cadmium mercury sulfide Cd3HgS4 in R3m by r2SCAN => strong optical absorption onset E_onset at 10 μm⁻¹ 2.622 eV, optical reflectivity at a wavelength of 589 nm 19.68 %, refractive index at a wavelength of 589 nm 2.560, refractive index at a wavelength of 193 nm 2.291, extinction coefficient at 193 nm 1.744
cubic K2SnCl6 in Fm-3m, -0.75% uniaxial strain along [110] by PBEsol+D3(BJ) => calculated direct band gap 2.331 eV
VSnS3Se in Pm by r2SCAN+rVV10 => electronic density of states near the Fermi level (within about 0.2 eV) 0.230 states/eV per atom, spin polarization near the Fermi level 76.76 %, largest atomic spin magnetic moment 1.273 Bohr magnetons
MnAlSn intermetallic in P4/nmm, spins up-up-down-down by HSE06 => calculated E_gap 0.00 eV